crystal, method, first reactant's Hirshfeld charge on cobalt [e], length of the reacting Si–Si bond in the second reactant [Å], Mayer bond order of the reactive silicon–silicon bond in reactant 2, Hirshfeld charge of the reacting Si atom in the second reactant [e]
gas-phase reaction of CoH(PF₃)₃ with Si₂H₆ giving the oxidative-addition product CoH(SiH₃)₂(PF₃)₃, ωB97X-D3(BJ), -0.18, 2.33, 0.95, 0.2